Computed values

Formula	Symmetry	System	Theory	Remark	Result	experiment
trigonal ZrNbCGe	P-3m1, No. 164	-	LDA	-	density of states within about 0.2 eV of the Fermi level 0.369 states/eV per atom	-
cubic CsPd2H	Fd-3m, No. 227	-	PBEsol	doubtful	mean electronic relative permittivity 11.22; long-wavelength refractive index (mean over directions) 3.350	-
tetragonal Y2ZrAs3	I4/mmm, No. 139	-	r²SCAN	doubtful	formation energy -1.63 eV per atom	-
monoclinic Mg2Cd3SeS4	Cm, No. 8	-	PET-OMat-S (machine-learned potential)	-	volume 25.6 Å³ per atom	-
tetragonal vanadium diantimonide	I4/mcm, No. 140	-3% biaxial strain in the (110) plane	PBEsol	without LO-TO splitting	highest zone-center phonon 283 cm⁻¹	-
monoclinic RaO2	C2/m, No. 12	-	HSE06	-	calculated band gap 4.09 eV	-
cubic Cd4SeS3	P-43m, No. 215	-	PET-OMAD-S+D3(BJ) (machine-learned potential)	-	mean lattice thermal conductivity at 300 K 7.074 W/(m K); mean lattice thermal conductivity at 300 K with a single isotope of each element 7.258 W/(m K)	-
orthorhombic Na3Sr2CaAsSb2	Amm2, No. 38	-	PBEsol	-	bulk modulus 34 GPa	-
monoclinic Y5C	C2/m, No. 12	-	PBEsol	-	volume 26.8 Å³ per atom	-
hexagonal Cu6ZnGa	P-6m2, No. 187	-	r²SCAN	-	density of states within about 0.2 eV of the Fermi level 0.276 states/eV per atom	-
trigonal LiLuAg2P2	P-3m1, No. 164	-	MACE-MPA-0 (machine-learned potential)	-	shear modulus (Hill average) 37.88 GPa; Young's modulus (Hill average) 99.97 GPa; elastic constant C11 160.9 GPa; elastic constant C12 76.46 GPa; elastic constant C13 52.31 GPa; elastic constant C33 151.2 GPa	-
Ba2ScO3F	P4/nmm	-	PBEsol	-	hole mass (harmonic mean over directions) 2.149 m_e; shear modulus (Hill average) 43.07 GPa; Young's modulus (Hill average) 111.9 GPa; elastic constant C11 163.5 GPa; elastic constant C12 65.43 GPa	-
rock-salt calcium monoselenide	Fm-3m, No. 225	-	r²SCAN	-	lattice constant a 5.944 Å; density 3.766 g/cm³; mean distance to the nearest neighbour 2.972 Å; mean distance from Ca to its 6 nearest neighbours 2.972 Å	a = 5.91 Å (rocksalt), density 3.8 g/cm³
rhombohedral LuCaPO	R-3m, No. 166	-	r²SCAN	-	calculated band gap 1.92 eV	-
rhombohedral Cs2RbMg3H9	R-3m, No. 166	-3% uniaxial strain along [11-20]	LC-ωPBE	-	calculated smallest direct gap 9.702 eV; energy relative to the unstrained cell 2.332 meV/atom; uniaxial stress, positive in tension -1.583 GPa	-
tetragonal SrCa2SnO	P4/mmm, No. 123	-	PBEsol	-	shear modulus (Hill average) 44.41 GPa; Young's modulus (Hill average) 105.2 GPa; elastic constant C11 103.0 GPa; elastic constant C12 37.84 GPa; elastic constant C13 24.78 GPa; elastic constant C33 118.7 GPa	-
tetragonal ZnTl2Se4	I-42m, No. 121	-	PET-MAD-S 1.6 (machine-learned potential)	without LO-TO splitting	highest zone-center phonon 201 cm⁻¹	-
cubic Hf2RuCu	Fm-3m, No. 225	-0.8% uniaxial strain along [110]	HSE06	-	density of states within about 0.2 eV of the Fermi level 0.495 states/eV per atom; mean Fermi velocity 4.173 10⁵ m/s; energy relative to the unstrained cell 0.640 meV/atom; uniaxial stress, positive in tension -1.352 GPa	-
trigonal YScAlN3	P3m1, No. 156	-1.6% uniaxial strain along [1-100]	r²SCAN	-	energy relative to the unstrained cell 2.794 meV/atom; uniaxial stress, positive in tension -4.845 GPa	-
cubic Rb3TeF	Pm-3m, No. 221	-	r²SCAN	-	volume 33.8 Å³ per atom	-
HfTi2S6	P-31m	-1% biaxial strain in the (0001) plane	B1WC	-	calculated smallest direct gap 1.592 eV	-
tetragonal BaIn2Ga2	I4/mmm, No. 139	at 6 GPa	PET-OMat-S (machine-learned potential)	without LO-TO splitting	highest zone-center phonon 232 cm⁻¹	-
orthorhombic YAgSSe	Cmm2, No. 35	+2.25% uniaxial strain along [010], other dimensions held	r²SCAN	-	lowest optical phonon at the zone centre (negative if imaginary) 32.20 cm⁻¹; mean electronic relative permittivity 7.384; long-wavelength refractive index (mean over directions) 2.717	-
trigonal InGaAl4As6	P3m1, No. 156	-	HSE06	-	calculated smallest direct gap 1.391 eV	-